First-principles data

formula, system, method, remark, result
amorphous InGaZnO4 (cooled at 3 K/ps), "O atom (bonded to 1 In, 1 Ga and 1 Zn; to 1 In, 1 Ga and 2 Zn without the defect; 1.93 Å from the defect) at interstitial H (charge -1; as a hydroxyl; nearest metals Ga at 2.4 Å, Ga at 2.5 Å, Zn at 2.5 Å, Ga at 2.6 Å and In at 2.7 Å)", HSE06 on r2SCAN geometries, "such values missed their lab check; a learned potential made the glass; metals trap two of the electrons, and in HSE06 such forms are almost never as stable as charge +1; includes a lasting rearrangement of the glass", ¹⁷O QCC (C_Q) -3.87 MHz
α-quartz silicon dioxide, "H_{i}–O_{i}, charge +1, atom: O with 1 O at 1.46 Å and 2 Si at 1.75 to 1.76 Å, bonded to the defect's own O", HSE06 ΔSCF on r2SCAN geometries, such values missed their lab check, "EB(O 1s) − EB(O 1s, perfect crystal) 4.25 eV"
bare Si(100) p(2×2) surface with tilted dimers, "Hf atom (in Cl3Hf; bonded to 3 Cl, and to 2 Si of the surface) of the adsorbed product of the step HfCl4 → HfCl3* + Cl*, areal coverage of 0.85 per square nanometer", HSE06 ΔSCF on r2SCAN+rVV10 geometries, "not checked against measurements; the product may have lower forms; less sure, as electrons probably drifted into a level that the hole pulls down; less sure for a transition metal in a compound", EB(Hf 4f7/2) − EB(Hf 4f7/2 of Hf bonded to 4 Cl in gas-phase HfCl4) -2.91 eV
H2/Ru(10-11) adsorption system, -, detailed balance with unit sticking on RPBE//rev-vdW-DF2, "the same calculation in rev-vdW-DF2 missed its lab check on binding energies; some starts fell apart, so it may be short-lived", log₁₀ of the desorption rate coefficient in s⁻¹ at 200 °C 11.3; log₁₀ of the desorption rate coefficient in s⁻¹ at 300 °C 11.8; log₁₀ of the desorption rate coefficient in s⁻¹ at 400 °C 12.1
amorphous HfO2 with 6.7 OH per nm², "reaction Ru(dmpd)2 → Ru(dmpd)* + dmpd* (Ru(dmpd)2 = bis(2,4-dimethylpentadienyl)ruthenium), 1.19 nm² cell, gas at 10 Pa", transition-state theory on r2SCAN+rVV10, this method missed its lab check on sticking probabilities; a lower path may exist; crowded by its periodic images; one patch of a glass that a learned potential made; other bonds change too; the saddle may be that of another motion; with estimated vibrations, log10 of the attempt frequency for reaction from the adsorbed state in s⁻¹ at 250 °C 12.5; log10(k/s⁻¹) from the adsorbed state at 250 °C -16.2
bond scission of adsorbed CH2CHCO that gives CH2CCO* and H* on rhodium (111), -, rev-vdW-DF2, this method missed its lab check, barrier height from the adsorbed reactant to the transition state 0.84 eV